Simulation summary

According to a collision-limit estimate on ωB97M(2)//PBE0-D3(BJ), the gas-phase reaction Sn(OMe)4 → Sn(OMe)3 + OMe (remark: not checked against measurements) has a log10 of an upper bound on the high-pressure rate constant in s⁻¹ (200 °C) of -15.0, a log10 of an upper bound on the high-pressure rate constant in s⁻¹ (300 °C) of -9.0 and a log10 of an upper bound on the high-pressure rate constant in s⁻¹ (400 °C) of -4.8.
According to harmonic transition-state theory on optB88-vdW//rev-vdW-DF2, the reaction Ta(CH3)3* → Ta(CH3)2* + CH3* on Si-terminated TaSi2(10-12) (remark: the same calculation in rev-vdW-DF2 missed its lab check on barriers; the surface itself rearranges) has a log10 of the forward rate constant in s⁻¹ (200 °C) of 9.1, a log10 of the forward rate constant in s⁻¹ (300 °C) of 9.9 and a log10 of the forward rate constant in s⁻¹ (400 °C) of 10.5.
According to rev-vdW-DF2, an ordered monolayer of the alcohol C4H10O (R-OH → RO* + ½ H2, R = butyl) on pristine (0001) facet of Co (areal density 5.44 nm⁻², 2-molecule supercell) (remark: not checked against measurements) has a reaction energy per molecule (from the uncoated surface and the gas, negative if favourable) of -0.93 eV, a reaction energy per area (from the uncoated surface and the gas, negative if favourable) of -5.1 eV/nm² and a work function of the uncoated surface of 5.23 eV.
At the PBEsol with a finer k-mesh on r²SCAN+rVV10 geometries level, the short-circuited RuAl(001)/wz-Al0.67Sc0.33N(0001)/RuAl(001) heterostructure with each electrode terminated by its Ru plane (t = 8 cation layers, ordered zigzag chains of minority cations, RuAl (CsCl type) strained to film, monodomain, abrupt interfaces) (remark: the same calculation in r2SCAN+rVV10 missed its lab check; the electrode is strained by up to 5.5%; includes any change in the interface's bonding) shows a change in the electron barrier on polarization switching (pointing away from the electrode minus toward it) of 0.56 eV.
At the optB88-vdW on rev-vdW-DF2 geometries level, an ordered monolayer of the carboxylic acid C19H38O2 (R-COOH → RCOO* + ½ H2, R = octadecyl) on pristine (111) facet of Cu (areal density 3.64 nm⁻², 1-molecule supercell) (remark: not checked against measurements) shows a reaction energy per molecule (from the uncoated surface and the gas, negative if favourable) of -2.73 eV.
According to ωB97M-V//r²SCAN+rVV10, B2H6 adsorbed on Si(100)-(2×1), with one H on each dimer atom (1.18 nm² cell) (remark: not checked against measurements) has a molecular adsorption energy (negative if bound) of -0.26 eV.
At the PBEsol on HSE06 geometries level, interstitial H (charge +1; 1.2 Å into the amorphous SiO2 from the interface; nearest its centre are H at 0.0 Å, O at 1.0 Å and Si at 2.3 Å) in a stack of SiO2-on-silicon system with (110) substrate orientation (remark: atoms' shifts narrowly missed their lab check; one small model of the interface) shows an initial-state O 1s binding-energy shift caused by the defect (one atom 2.7 Å from the defect's centre) of 0.98 eV, an initial-state Si 2p binding-energy shift caused by the defect (one atom 3.1 Å from the defect's centre) of 0.49 eV, an initial-state O 1s binding-energy shift caused by the defect (mean over 2 atoms 3.2 Å from the defect's centre) of 0.40 eV, an initial-state O 1s binding-energy shift caused by the defect (one atom 3.3 Å from the defect's centre) of 0.87 eV, an initial-state Si 2p binding-energy shift caused by the defect (one atom 3.3 Å from the defect's centre) of 0.67 eV and an initial-state Si 2p binding-energy shift caused by the defect (mean over 2 atoms 3.4 Å from the defect's centre) of 0.42 eV.
At the scalar-relativistic r²SCAN level, the isolated neutral Sc–Mo diatomic system (most stable electronic state found, plus sign indicates excess positive charge on the Mo side) shows a dipole moment (0.25 Å apart) of 2.00 D, a dipole moment (0.3 Å apart) of 1.47 D, a dipole moment (0.35 Å apart) of -0.74 D, a dipole moment (0.4 Å apart) of -1.88 D, a dipole moment (0.45 Å apart) of -1.73 D and a dipole moment (0.5 Å apart) of -2.38 D.
According to LDA on r²SCAN geometries, slip by 1/3[1-100] on the (0001) plane in GaN (P63mc, No. 186) (glide set, hole-doped to 2×10²⁰ h⁺/cm³) (remark: not checked against measurements) has a unstable stacking fault energy (relaxed only along the normal) of 1905 mJ/m² and a fault energy after the whole slip (relaxed only along the normal) of 39.8 mJ/m².
According to PBEsol + a wind-force scattering model, the migration of a lattice Zr atom into a neighboring V_Zr site in ZrSi2 (Cmcm, No. 63) (migration path of 3.69 Å, initial-to-final site vector (-1, 0, 0) in crystal coordinates) (remark: the same calculation in r2SCAN missed its lab check; its sign is often wrong in transition metals) has an electron-wind coefficient K, the wind's effective charge times the resistivity (negative if pushed along the electron flow) (current along the jump) of -239 μΩ cm.
At the r²SCAN level, an O atom (bonded to 2 Ga and 1 Zn; 2.99 Å from the defect) at an O vacancy holding two H (charge 0; as two H on metals; the missing O was bonded to 1 In, 1 Ga and 1 Zn; nearest metals Zn at 2.1 Å, In at 2.1 Å, Zn at 2.7 Å, Ga at 3.0 Å and Ga at 3.1 Å) in amorphous InGaZnO4 (cooled at 3 K/ps) (remark: not checked against measurements; a learned potential made the glass; with the core hole its sign may differ) shows an initial-state O 1s binding-energy shift (relative to its element's mean in the defect-free film) of -0.46 eV and an initial-state O 1s binding-energy shift (relative to the same atom without the defect) of -0.07 eV.
According to r²SCAN, an O atom (bonded to 1 In, 1 Ga and 1 Zn; 2.53 Å from the defect) at interstitial H (charge -1; as H on metal; nearest metals Ga at 1.6 Å, Ga at 2.5 Å, Zn at 2.8 Å, Zn at 2.9 Å and Zn at 3.4 Å) in a-InGaZnO (In:Ga:Zn = 1:3:2) (remark: such values missed their lab check; a learned potential made the glass; usually not the lowest form at this charge; includes a lasting rearrangement of the glass) has a quadrupole coupling C_Q of ¹⁷O of 5.13 MHz and a field-gradient asymmetry η of 0.56.
At the LDA level, orthorhombic Pca2₁ ZrO2 (stress-free, uniform polarization reversal through the tetragonal structure) (remark: the same calculation in r2SCAN+rVV10 missed its lab check; real films switch at far lower fields) shows an intrinsic coercive field from the path's steepest slope (forward) of 11.1 MV/cm and an intrinsic coercive field from the path's steepest slope (backward) of 11.1 MV/cm.
According to r²SCAN+rVV10, the Pt(111)/wz-Ga0.67Sc0.33N(0001)/Pt(111) heterostructure under short-circuit conditions (8 cation planes thick, ordered alloy with zigzag chains of the rarer cation, fcc Pt strained to fit the film, abrupt single-domain model, at the interface that the polarization points toward) (remark: not checked against measurements) has a distance from the film's outermost cations to the electrode's first plane of 2.40 Å, a buckling of the electrode's first plane of 0.10 Å, a Bader charge of the nearer half of the electrode of -3.73 e/nm², a mean Bader charge of the film's outermost N of -1.63 e and a greatest height of the film's N beyond its outermost cations of -0.58 Å.
At the GGA-PBEsol level, Sc2Os5B4 (Pbam, No. 55) (r²SCAN geometry, c < a < b setting) shows a mean Fermi velocity of 2.89 ×10⁵ m/s.
At the PBE0-D3(BJ)/SMD//B3LYP-D4 level, the aqueous cleavage of the Si-O bond of Si(CH2NH2)(OH)2-OSiH3 (a cluster model of a low-k film or a silane's monolayer) by water (+3 explicit H2O, pure H2O, associative) (remark: this method missed its lab check; the change with temperature is unreliable) shows a log10 of the Eyring rate per bond in s⁻¹ (80 °C, in pure water) of 4.7 and a log10 of the Eyring rate per bond in s⁻¹ (160 °C, in pure water) of 6.1.
At the transition-state theory on rev-vdW-DF2//r²SCAN+rVV10 level, the reaction O-H* + HfCl4 → O-HfCl3* + HCl at a full inhibitor layer of methanesulfonic acid (bound by MeSO3H + OH* → CH3SO3* + H2O; 4.2 per nm²), less one molecule per cell, on a-HfO2 with a surface OH coverage of 6.7 per nm² (1.19 nm² surface unit cell, gas-phase pressure of 10 Pa) (remark: not checked against measurements; one patch of a glass that a learned potential made; the reference layer relaxed to a lower form; with estimated vibrations) shows a log10 of the net rate per site in s⁻¹, ignoring competing reactions (150 °C) of 2.2, a log10 of the net rate per site in s⁻¹, ignoring competing reactions (250 °C) of 1.6 and a log10 of the net rate per site in s⁻¹, ignoring competing reactions (350 °C) of 1.3.
At the transition-state theory with Eckart tunneling on PW6B95-D3(BJ)//ωB97X-D3(BJ) level, the gas-phase ligand exchange MoO2Br2 + Al(C2H5)3 → MoO2(C2H5)Br + Al(C2H5)2Br (remark: not checked against measurements; overstated, as the saddle lies below the reactants) shows a log10 of the rate constant in cm³ molecule⁻¹ s⁻¹ (100 °C, high-pressure limit) of -10.1, a log10 of the rate constant in cm³ molecule⁻¹ s⁻¹ (200 °C, high-pressure limit) of -11.3, a log10 of the rate constant in cm³ molecule⁻¹ s⁻¹ (300 °C, high-pressure limit) of -12.2 and a log10 of the rate constant in cm³ molecule⁻¹ s⁻¹ (400 °C, high-pressure limit) of -12.8.
According to scalar-relativistic PBE0, the isolated neutral Na–Al diatomic system (lowest-energy state found, with respect to the isolated atoms) (remark: not checked against measurements) has an interaction energy (0.8 Å apart) of 93.61 eV, an interaction energy (0.9 Å apart) of 57.38 eV, an interaction energy (1 Å apart) of 36.60 eV, an interaction energy (1.1 Å apart) of 24.39 eV, an interaction energy (1.2 Å apart) of 16.95 eV and an interaction energy (1.3 Å apart) of 12.22 eV.
According to HSE06, interstitial Pt in zinc-blende InP (F-43m) (remark: a lower state may be missing; a further charge may be stable; this method missed its lab check) has a highest stable charge of 1 e and a lowest stable charge of 0.00 e.
At the HSE06 level, nitrogen ad-atom on a free-standing single sheet of hexagonal BN (remark: the conduction band edge is a weakly bound state; such values missed their lab check) shows a transition level below conduction band (+1/0) of 5.38 eV and a transition level below conduction band (0/-1) of 3.18 eV.
According to r²SCAN, one impact of a neutral 25 eV Ar atom on dimerized Si0.5Ge0.5(100) (2×1) with one Cl adsorbed on every dimer atom (incident along the normal, on a line that passes 0.53 Å from Cl 2.0 Å above the top and 1.22 Å from Ge at the top, slab at 0 K) (remark: not checked against measurements; one trajectory, not a mean) has a lasting energy change (of the relaxed slab and whatever left it, at rest, over the untouched slab and the free projectile) of 4.77 eV.
According to PBEsol on HSE06 geometries, Ag on Zn's site in wurtzite ZnO (P63mc) (charge +1, spin 1, about Cs symmetry, nucleus: Zn with 4 O at 1.95 to 2.01 Å, 3.41 Å from the atom with the most spin, mean of 2 alike) has a quadrupole coupling eQVzz/h of ⁶⁷Zn of 7.86 MHz and a net spin on the atom (in its Voronoi cell) of 0.011 electrons.
According to scalar-relativistic CCSD(T), the isolated neutral Si–Hg diatomic system (lowest-energy state found, with respect to the isolated atoms) (remark: not checked against measurements) has an interaction energy (1.1 Å apart) of 85.70 eV, an interaction energy (1.2 Å apart) of 55.20 eV, an interaction energy (1.3 Å apart) of 35.97 eV, an interaction energy (1.4 Å apart) of 23.55 eV, an interaction energy (1.5 Å apart) of 15.37 eV and an interaction energy (1.6 Å apart) of 9.913 eV.